DFT results

## AgCu2Pt [I-4m2]
PET-OMat-S (machine-learned potential) results
softest optical mode frequency at q = 0 (negative if unstable): 124.2 cm⁻¹

## orthorhombic Na6Po2Te [Immm]
r²SCAN results
relative permittivity εr (electronic contribution, averaged over directions): 4.313
static refractive index n(0) averaged over directions: 2.077

## HfZrN2O [I4mm]
r2SCAN0 results
calculated minimum direct band gap: 4.263 eV

## monoclinic Ga2In2S2SeTe [Pm]
r²SCAN results
remark: doubtful: it relaxed to a cell whose proportions differ from the given one's by over 8%
E_f: -0.58 eV atom⁻¹

## orthorhombic O6PdPt2Sr [Cmmm], +4.5% (100) biaxial strain
SOGGA results
atomic volume: 12.7 A^3/atom

## trigonal CGe3Si2 [P3m1], -1% (10-10) biaxial strain
SevenNet-0 (machine-learned potential) results
softest optical mode frequency at q = 0 (negative if unstable): 70.54 cm⁻¹

## tetragonal GeSi11 [P-4m2]
GFN1-xTB (tight binding) results
stiffness matrix element C13: 61.20 GPa
stiffness matrix element C33: 126.4 GPa
stiffness matrix element C44: 56.42 GPa
VRH Poisson's ratio: 0.269
calculated Vickers hardness (empirical relation): 6.875 GPa
polycrystalline longitudinal elastic wave velocity vl: 7.770 km s⁻¹

## tetragonal BaCa3S4 [P4/mmm]
DFT-LDA results
stiffness matrix element C13: 21.54 GPa
stiffness matrix element C33: 140.9 GPa
stiffness matrix element C44: 26.92 GPa
VRH Poisson's ratio: 0.249
polycrystalline longitudinal elastic wave velocity vl: 5.760 km s⁻¹
transverse acoustic velocity vT in polycrystalline form: 3.331 km s⁻¹

## cubic MoReV2 [F-43m]
HSE results
softest optical mode frequency at q = 0 (negative if unstable): 213.8 cm⁻¹

## rhombohedral CdSeTeZn [R3m], +1.6% (10-10) biaxial strain, out-of-plane dimension fixed
GGA-PBEsol results
elastic strain energy: 4.502 meV per atom
average in-plane stress (tensile positive): 1.781 GPa

## Y3SnC [Pm-3m], on the lattice of Y3PbC
DFT-LDA results
DOS within ~0.2 eV of EF: 0.420 states/eV per atom

## trigonal LaO6TaTi [P-31c], +1% (0001) biaxial strain
DD-PBE0 results
calculated band gap Eg: 5.68 eV

## Tl2VF6 [Fm-3m], +1.6% uniaxial strain along [111], other dimensions held
MACE-MPA-0 (machine-learned potential) results
softest optical mode frequency at q = 0 (negative if unstable): -34.65 cm⁻¹

## tetragonal Al2Se4Sr [I422]
HSE06+BSE results
n_BSE(589 nm): 2.561

## monoclinic Mg5SSe2Te3Zn [Pm]
GGA-PBEsol results
hole eff. mass (directional harmonic avg.): 0.669 m₀
polycrystalline shear modulus in the Voigt-Reuss-Hill approximation: 14.48 GPa
E_VRH: 39.08 GPa
highest zone-center phonon frequency of the computed cell: 317.5 cm⁻¹
mixing enthalpy with respect to Pm Zn6SSe2Te3 and Pm Mg6SSe2Te3: 18.46 meV per atom
VRH Poisson's ratio: 0.349

## orthorhombic Cr3FeW2 [Amm2], at the lattice parameters of W2Cr3Mo
r²SCAN results
remark: doubtful
mean nearest-neighbour (NN) spacing: 2.583 Å
avg. NN distance at the Fe site (14 neighbors): 2.781 Å

## scheelite-type hafnium silicate
HSEsol+SOC results
calculated band gap Eg: 6.62 eV
lab value: HfSiO4 (amorphous): band gap 6.0 eV

## rhombohedral MoNb3S8 [R3m], +3% (0001) biaxial strain
vdW-DF-cx results
DOS within ~0.4 eV of EF: 0.721 states/eV per atom

## cubic Cu6InSn [Fm-3m], at the lattice parameters of Ag6InSn
WC results
calculated band gap Eg: 0.00 eV

## orthorhombic silica [C222_1]
GGA-PBEsol results
polycrystalline shear modulus in the Voigt-Reuss-Hill approximation: 25.52 GPa
E_VRH: 52.56 GPa
VRH Poisson's ratio: 0.030
polycrystalline longitudinal elastic wave velocity vl: 4.935 km s⁻¹
transverse acoustic velocity vT in polycrystalline form: 3.436 km s⁻¹
lab value: SiO2 (amorphous): shear modulus 31.4 GPa (296 K), transverse speed of sound 3764 m/s (293 K); SiO2 (amorphous, fused quartz): longitudinal speed of sound 5.968 km/s; SiO2 (amorphous, vitreous silica): Young's modulus 72 GPa; SiO2 (amorphous, vitreous): Poisson's ratio 0.17 (298 K)

## monoclinic Al2KRbS4 [Pm]
rSCAN results
remark: doubtful: it includes the strain energy of another functional's geometry
mixing enthalpy with respect to Ama2 RbAlS2 and Ama2 KAlS2: 0.495 meV per atom

## monoclinic ClSeV [C2/m]
TM results
remark: doubtful: it includes the strain energy of another functional's geometry
E_f: -1.02 eV atom⁻¹

## B1 chromium monocarbide, +0.8% (110) biaxial strain
WC results
DOS within ~0.2 eV of EF: 1.014 states/eV per atom
average electron speed at the Fermi level: 2.441 10⁵ m/s
spin polarisation in the vicinity of the Fermi level: 53.22 %
max. atomic spin moment ms: 1.412 μ_B

## triclinic Au4Br3ClSe4 [P1]
r2SCAN+D3(BJ) results
mean Br NN distance: 2.451 Å